{"formula": "Cu2RhIrRe2S8", "sg": "I-42m, No. 121", "xc": "HSE06", "Young's modulus of elasticity [GPa]": 164, "shear modulus [GPa]": 63, "B0 [GPa]": 136}
{"formula": "In33As28S7", "sg": "R3, No. 146", "xc": "r2SCAN+rVV10", "Young's modulus of elasticity [GPa]": 59}
{"formula": "Cu3FeGaRh3O9", "sg": "P3m1, No. 156", "xc": "r2SCAN+U+rVV10", "Young's modulus of elasticity [GPa]": 139}
{"formula": "K12Ga5Ge7H41", "sg": "Pm", "xc": "r2SCAN", "Young's modulus of elasticity [GPa]": 19}
{"formula": "CdZn2TeSe2", "sg": "Cc, No. 9", "xc": "r2SCAN+rVV10", "Young's modulus of elasticity [GPa]": 59}
{"formula": "Cu2FeRh3O7", "sg": "R3m, No. 160", "xc": "r2SCAN+U", "Young's modulus of elasticity [GPa]": 144}
{"formula": "Si2B11P", "sg": "Cm", "xc": "r2SCAN", "Young's modulus of elasticity [GPa]": 393}